Simulation summary

amorphous InGaZnO$_4$ with a low mass density of 5.53 g cm⁻³, H atom (neighbours Zn at 1.79 Å (which has 4 O), Zn at 1.82 Å (4 O); nearest O at 2.42 and 2.57 Å) with the most spin in its sphere at interstitial H (charge 0; as H on metal; nearest metals Zn at 1.8 Å, Zn at 1.8 Å, Zn at 3.4 Å, Zn at 3.4 Å and Ga at 3.5 Å); r²SCAN (remark: a learned potential made the glass; this form is never the stable one in HSE06); net s spin on the atom (in its PAW sphere) 0.233 electrons